Calculated properties

We ran GFN1-xTB (tight binding) on Sn5Ge5Si2 in Cm (sheared by +3.6% between the [100] and [010] axes) and found that its elastic strain energy is 2.936 meV per atom and its σ_shear is 0.961 GPa. We ran MACE-MPA-0 (machine-learned potential) on Ca2CoAg in P4/mmm ((001) biaxial strain, ε = -1%) and found that its elastic strain energy is 0.893 meV per atom and its ⟨σ_∥⟩ (tension positive) is -0.638 GPa. When Ga2B2N3P in Pmm2 (external pressure of 2 GPa) is calculated with PBE+D3(BJ), the density of electronic states g(E) within roughly 0.2 eV on either side of the Fermi level is 0.185 states/eV per atom. We ran PET-OMAD-S (machine-learned potential) on ordered GaAs0.2Sb0.8 in P4/mmm and found that its lowest optical phonon frequency at Γ (imaginary shown as negative) is -34.71 cm⁻¹. When CdHgTe2 in P3m1 is calculated with Stillinger-Weber (force field), the atomic volume is 33.8 Å³ per atom. We ran DFT (LDA) on ordered AgIn0.5Ga0.5Te2 in Fmm2 (+2.4% [010] uniaxial strain) and found that its maximum distance from In to its first-shell neighbors is 2.828 Å and its avg. transverse strain ε_T is -0.847 %. We ran DFT (PBE) on Sr2TiSnO6 in I4/m (external pressure of 8 GPa) and found that its static dielectric constant is 26.6. When Al3P2As in Imm2 is calculated with GFN1-xTB (tight binding), the compression modulus is 69 GPa.